{"compound": "boundary diffusion of P in fcc Ir along the Σ11 (113)[11̄0] symmetric tilt boundary", "method": "DFT (PBEsol)", "remark": "the same calculation in r2SCAN missed its lab check", "migration energy of the P–vacancy pair on Ir sites along [11̄0] [eV]": 1.87, "migration energy of the P–vacancy pair on Ir sites along [332̄] [eV]": 2.18, "P interstitial(cy) migration barrier along [11̄0] [eV]": 2.42, "P interstitial(cy) migration barrier along [332̄] [eV]": 3.15}